Simulation summary

GGA-PBE predicts that Nb4Ta3ZrN8 (P3m1, trigonal) ((0001) in-plane biaxial strain of +1.5%) has a density of electronic states g(E) within roughly 0.4 eV on either side of the Fermi level of 0.256 states/eV per atom, an E_strained − E_unstrained of 10.12 meV per atom and an average in-plane stress (σ_xx + σ_yy)/2 (tensile > 0) of 9.946 GPa.
PBE+rVV10L predicts that Ta3HfO8 (Pmmm, orthorhombic) ([010] axis strained uniaxially by -4.5%) has a density of electronic states g(E) within roughly 0.4 eV on either side of the Fermi level of 0.442 states/eV per atom.
r²SCAN gives Ru (elemental ruthenium) (I4/mmm, tetragonal) a density of electronic states g(E) within roughly 0.4 eV on either side of the Fermi level of 1.929 states/eV per atom.
GGA-PBEsol predicts that Al5GaTi6 (C2/m, monoclinic) has a density of electronic states g(E) within roughly 0.4 eV on either side of the Fermi level of 0.859 states/eV per atom.
PBEsol+D3(BJ) gives Al2B4N5As (P3m1, trigonal) a density of electronic states g(E) within roughly 0.4 eV on either side of the Fermi level of 0.152 states/eV per atom.
DFT-LDA predicts that Al7Pt3 (Im-3m, cubic) ((110) in-plane biaxial strain of -2%) has a density of electronic states g(E) within roughly 0.4 eV on either side of the Fermi level of 0.253 states/eV per atom and an average in-plane stress (σ_xx + σ_yy)/2 (tensile > 0) of -4.501 GPa.
GGA-PBEsol predicts that ZnNi2La (P6_3/mmc, hexagonal) ((10-10) in-plane biaxial strain of -1.5%) has a density of electronic states g(E) within roughly 0.4 eV on either side of the Fermi level of 0.644 states/eV per atom.
vdW-DF-C09 predicts that monoclinic Ni4B3 (+2% (100) biaxial strain, out-of-plane dimension fixed) has a density of electronic states g(E) within roughly 0.4 eV on either side of the Fermi level of 0.448 states/eV per atom, an E_strained − E_unstrained of 10.76 meV per atom and an average in-plane stress (σ_xx + σ_yy)/2 (tensile > 0) of 9.473 GPa.
GGA-PBEsol gives Sr3Au2 (R-3) (+2.25% shear strain between [0001] and [11-20]) a density of electronic states g(E) within roughly 0.4 eV on either side of the Fermi level of 0.633 states/eV per atom, an E_strained − E_unstrained of 0.738 meV per atom and a τ of 0.334 GPa.
GGA-PBE gives Ir3WO8 (C2/m, monoclinic) ((100) in-plane biaxial strain of +1.5%) a density of electronic states g(E) within roughly 0.4 eV on either side of the Fermi level of 0.421 states/eV per atom.
GGA-PBE predicts that Pb3Si3P8 (P-6, hexagonal) has a density of electronic states g(E) within roughly 0.4 eV on either side of the Fermi level of 0.393 states/eV per atom.
PBE+D3(BJ) gives Cu2Sn3CdO6 (P4mm, tetragonal) ((001) in-plane biaxial strain of -1.5%) a density of electronic states g(E) within roughly 0.4 eV on either side of the Fermi level of 0.237 states/eV per atom, a degree of spin polarisation around E_F of -2.34 %, an E_strained − E_unstrained of 4.387 meV per atom and an average in-plane stress (σ_xx + σ_yy)/2 (tensile > 0) of -3.242 GPa.